When NiW3B4 in Cm (+3.6% shear strain between [100] and [010]) is calculated with r2SCAN+rVV10, the computed band gap E_g is 0.00 eV.
We ran vdW-DF2 on CoTeI in Pmmn (at 2 GPa) and found that its atomic volume is 27.9 Å^3/atom.